Calculated properties

formula & space group & case & method & remark & result \\
\hline
InAlPAs & R3m & -1% equibiaxial strain in (0001) & DFT-HSE06 & - & calculated smallest direct gap 2.115 eV \\
Ga3AlSbP3 & Pm & - & DFT (LDA) & doubtful: the gap is so narrow that the bands may be inverted & mean electron mass 0.18 m_e \\